{"compound": "H adsorbed on clean Si(100)-p(2×2) with tilted dimers, 6.8 atoms/nm²", "system": "in-plane supercell area: 1.18 nm2", "method": "r2SCAN+rVV10", "remark": "from a provisional projection", "back-bond strength as mean ICOHP before modification, Si–Si bonds that stay intact at surface Si bonding to 1 added H [eV]": -5.59, "mean ICOHP of remaining silicon–silicon back bonds after the modification at surface Si attached to 1 added H [eV]": -5.35}